| Crystal | Space group | experiment | Functional | Remark | Result |
|---|---|---|---|---|---|
| In2 Rb2 S1 Se3 | Pm | - | hybrid DFT (HSE06) | - | density 4.969 g/cm³; mean distance to the nearest neighbour 2.892 Å; lattice constant a 7.026 Å; lattice constant b 4.062 Å; lattice constant c 8.182 Å; β of the conventional cell 106.7 ° |
| KHg4Bi2As (potassium mercury bismuth arsenide) | P4/mmm | - | DFT (PBEsol) | doubtful | density 9.415 g/cm³; mean distance to the nearest neighbour 3.030 Å; lattice constant a 4.862 Å; lattice constant c 9.954 Å; mean distance from Bi to its 5 nearest neighbours 3.063 Å; mean distance from As to its 5 nearest neighbours 2.888 Å |
| Co2 Fe2 Ga2 Nb1 Ta1 | P-4m2 | - | DFT (PBEsol) | - | density 10.61 g/cm³; mean distance to the nearest neighbour 2.536 Å; mean distance from Nb to its 8 nearest neighbours 2.539 Å; mean distance from Ta to its 8 nearest neighbours 2.537 Å |
| Ba2Ag3HgGa6 | P-6m2 | - | DFT (PBEsol) | - | density 7.901 g/cm³; mean distance to the nearest neighbour 2.845 Å; lattice constant a 5.755 Å; lattice constant c 8.917 Å; mean distance from Ag to its 6 nearest neighbours 2.763 Å; mean distance from Hg to its 6 nearest neighbours 2.833 Å |
| As2 Bi2 La6 P1 Sb1 | C2/m | - | DFT (r2SCAN) | - | density 6.601 g/cm³; mean distance to the nearest neighbour 3.128 Å; lattice constant a 19.71 Å; lattice constant b 4.488 Å; lattice constant c 9.073 Å; β of the conventional cell 103.0 ° |
| Cd2 S1 Se1 | P-4m2 | - | DFT (PBEsol) | - | density 5.266 g/cm³; mean distance to the nearest neighbour 2.561 Å; mean distance from S to its 4 nearest neighbours 2.540 Å; mean distance from Se to its 4 nearest neighbours 2.624 Å |
| Ba5SrS6 (barium strontium sulfide) | C2/m | - | hybrid DFT (HSE06) | - | density 4.181 g/cm³; mean distance to the nearest neighbour 3.132 Å; lattice constant a 7.778 Å; lattice constant b 13.47 Å; lattice constant c 7.774 Å; β of the conventional cell 109.5 ° |
| Sb4 Se1 Te3 Ti4 | C2 | - | DFT (r2SCAN) | - | density 6.904 g/cm³; mean distance to the nearest neighbour 2.764 Å; lattice constant a 6.794 Å; lattice constant b 12.93 Å; lattice constant c 6.797 Å; β of the conventional cell 113.3 ° |
| Cu4In3Bi intermetallic | Pmm2 | - | DFT (r2SCAN) | - | density 8.754 g/cm³; mean distance to the nearest neighbour 2.598 Å; lattice constant a 4.157 Å; lattice constant b 5.019 Å; lattice constant c 7.342 Å; mean distance from In to its 6 nearest neighbours 2.722 Å |
| GdY3C8 | Immm | - | DFT (PBEsol) | - | density 5.299 g/cm³; mean distance to the nearest neighbour 1.678 Å; lattice constant a 5.140 Å; lattice constant b 6.166 Å; lattice constant c 10.28 Å; mean distance from Y to its 10 nearest neighbours 2.606 Å |
| CoIr3Pt4Si4 (cobalt iridium platinum silicide) | I-42m | - | DFT (r2SCAN) | - | density 14.67 g/cm³; mean distance to the nearest neighbour 2.330 Å; lattice constant a 5.371 Å; lattice constant c 12.00 Å; mean distance from Co to its 12 nearest neighbours 2.614 Å; mean distance from Ir to its 12 nearest neighbours 2.702 Å |
| Mn3PtNi4 intermetallic | C2/m | - | DFT (PBEsol) | - | density 10.37 g/cm³; mean distance to the nearest neighbour 2.474 Å; mean distance from Mn to its 12 nearest neighbours 2.565 Å |
| molybdenum monoboride | Pnma | MoB (α, I41/amd): density 8.65 g/cm³ | DFT (r2SCAN) | - | density 8.574 g/cm³; mean distance to the nearest neighbour 2.065 Å; lattice constant a 5.943 Å; lattice constant b 3.072 Å; lattice constant c 4.530 Å; mean distance from Mo to its 7 nearest neighbours 2.359 Å |
| CuAg3Sb4 (copper silver antimonide) | Cm | - | DFT (PBEsol) | - | density 8.623 g/cm³; mean distance to the nearest neighbour 2.741 Å; lattice constant a 7.932 Å; lattice constant b 8.217 Å; lattice constant c 5.568 Å; β of the conventional cell 111.9 ° |
| Ti3VN2 (titanium vanadium nitride) | Imma | - | DFT (r2SCAN) | - | density 5.193 g/cm³; mean distance to the nearest neighbour 2.030 Å; lattice constant a 5.976 Å; lattice constant b 6.995 Å; lattice constant c 6.810 Å; mean distance from Ti to its 3 nearest neighbours 2.062 Å |
| Al3 As6 Ga1 In4 N2 | Cm | - | DFT (r2SCAN) | - | density 5.195 g/cm³; mean distance to the nearest neighbour 2.257 Å; lattice constant a 11.00 Å; lattice constant b 7.987 Å; lattice constant c 7.916 Å; β of the conventional cell 90.12 ° |
| As2 Be2 Ge1 P1 Sb1 Si1 | P1 | - | DFT (r2SCAN) | - | density 4.357 g/cm³; mean distance to the nearest neighbour 2.266 Å; lattice constant a 6.629 Å; lattice constant b 6.660 Å; lattice constant c 7.693 Å; mean distance from Ge to its 4 nearest neighbours 2.471 Å |
| La5NO2SeS3 | Cm | - | DFT (r2SCAN) | - | density 5.594 g/cm³; mean distance to the nearest neighbour 2.579 Å; lattice constant a 15.81 Å; lattice constant b 4.106 Å; lattice constant c 17.08 Å; β of the conventional cell 101.2 ° |
| BaSrRhH5 (barium strontium rhodium hydride) | Imm2 | - | hybrid DFT (HSE06) | - | density 4.612 g/cm³; mean distance to the nearest neighbour 1.957 Å; mean distance from Sr to its 10 nearest neighbours 2.772 Å; mean distance from Ba to its 10 nearest neighbours 2.794 Å |
| Bi3GaS3Se3 | Pm | - | r2SCAN+rVV10 | - | density 6.381 g/cm³; mean distance to the nearest neighbour 2.602 Å; lattice constant a 6.902 Å; lattice constant b 4.002 Å; lattice constant c 10.11 Å; β of the conventional cell 106.3 ° |
| Mg5 S4 Te1 | I4/m | - | hybrid DFT (HSE06) | - | density 3.264 g/cm³; mean distance to the nearest neighbour 2.538 Å; lattice constant a 8.440 Å; lattice constant c 5.391 Å; mean distance from S to its 6 nearest neighbours 2.651 Å |
| Ba2MnCrP4O14 | P1 | - | hybrid DFT (HSE06) | - | density 4.094 g/cm³; mean distance to the nearest neighbour 1.675 Å; lattice constant a 5.406 Å; lattice constant b 7.413 Å; lattice constant c 7.605 Å; mean distance from Cr to its 4 nearest neighbours 2.061 Å |
| Sr2Pd6CuAg3 intermetallic | P-6m2 | - | DFT (r2SCAN) | - | density 8.666 g/cm³; mean distance to the nearest neighbour 2.754 Å; lattice constant a 5.515 Å; lattice constant c 8.735 Å; mean distance from Cu to its 6 nearest neighbours 2.645 Å; mean distance from Ag to its 6 nearest neighbours 2.722 Å |
| Sr4Ni3PdSe8 (strontium nickel palladium selenide) | C2/m | - | DFT (r2SCAN) | - | density 5.261 g/cm³; mean distance to the nearest neighbour 2.553 Å; lattice constant a 15.08 Å; lattice constant b 6.945 Å; lattice constant c 10.50 Å; β of the conventional cell 133.5 ° |
| YbAgGe (ytterbium silver germanide) | P-62m | density 9.801 g/cm³ (ZrNiAl type, 298 K, from lattice constants) | DFT (r2SCAN) | - | density 9.500 g/cm³; mean distance to the nearest neighbour 2.823 Å; mean distance from Ag to its 12 nearest neighbours 3.068 Å |
| Br2 Cl4 Cs2 Ru1 | I4/mmm | - | DFT (PBEsol) | - | density 4.103 g/cm³; mean distance to the nearest neighbour 2.644 Å; lattice constant a 7.373 Å; lattice constant c 9.952 Å; mean distance from Cs to its 12 nearest neighbours 3.639 Å |
| Nb8 S1 Se3 | I4mm | - | r2SCAN+D3(BJ) | - | density 7.640 g/cm³; mean distance to the nearest neighbour 2.663 Å; lattice constant a 4.763 Å; lattice constant c 19.40 Å; mean distance from Se to its 5 nearest neighbours 2.685 Å; mean distance from S to its 5 nearest neighbours 2.561 Å |
| Ta3V3SiGe2 | P-62m | - | DFT (r2SCAN) | - | density 10.62 g/cm³; mean distance to the nearest neighbour 2.540 Å; lattice constant a 6.755 Å; lattice constant c 3.438 Å; mean distance from Ge to its 6 nearest neighbours 2.628 Å; mean distance from Si to its 6 nearest neighbours 2.416 Å |
| TaPt2Se2S3Te | Cm | - | r2SCAN+D3(BJ) | - | density 8.254 g/cm³; mean distance to the nearest neighbour 2.439 Å; lattice constant a 13.18 Å; lattice constant b 3.563 Å; lattice constant c 8.445 Å; β of the conventional cell 104.8 ° |
| TiSb4 (titanium antimonide) | Cmmm | - | DFT (PBEsol) | - | density 6.863 g/cm³; mean distance to the nearest neighbour 2.872 Å; lattice constant a 6.459 Å; lattice constant b 12.74 Å; lattice constant c 3.146 Å; mean distance from Sb to its 2 nearest neighbours 2.872 Å |
| Al3 Bi4 H4 In1 Rb4 | P3m1 | - | hybrid DFT (HSE06) | - | density 4.913 g/cm³; mean distance to the nearest neighbour 2.244 Å; lattice constant a 9.135 Å; lattice constant c 6.444 Å; mean distance from In to its nearest neighbour 1.836 Å; mean distance from Al to its nearest neighbour 1.652 Å |
| MgZnAgF5 (magnesium zinc silver fluoride) | Cmc21 | - | hybrid DFT (HSE06) | - | density 4.659 g/cm³; mean distance to the nearest neighbour 2.053 Å; lattice constant a 3.918 Å; lattice constant b 10.48 Å; lattice constant c 10.16 Å; mean distance from Mg to its 6 nearest neighbours 2.008 Å |